{"formula": "Ti(N(CH3)2)2Cl2 adsorbed on Si-terminated C54-TiSi2(111)", "xc": "rev-vdW-DF2", "remark": "this method missed its lab check", "adsorption energy E_ads (negative = bound) [eV]": -1.73, "reaction energy of formation from solid titanium and the gases CH4, NH3, HCl and H2 [eV]": -1.70}
{"formula": "Ti(NMe2)4 adsorbed on bare bixbyite Y2O3(111)", "case": "adsorbed without dissociation, 0.52/nm²", "xc": "RPBE-D3//r2SCAN+rVV10", "remark": "not checked against measurements", "adsorption energy (negative if bound) [eV]": -2.32}
{"formula": "Mo(N(CH3)2)4 adsorbed on Mo(110) precovered with 11.4 Si per nm²", "case": "1.75 nm² cell", "xc": "r2SCAN+rVV10//rev-vdW-DF2", "remark": "the same calculation in rev-vdW-DF2 missed its lab check on clean surfaces; includes a transfer of charge that depends on the cell, and is probably overstated", "adsorption energy E_ads (negative = bound) [eV]": -1.72}
{"formula": "HfCl4 adsorbed on Si(111), with one CH3 on each top Si atom", "case": "coverage 0.87 per nm², intact", "xc": "RPA@PBEsol//r2SCAN+rVV10", "remark": "not checked against measurements", "adsorption energy (negative if bound) [eV]": -0.28}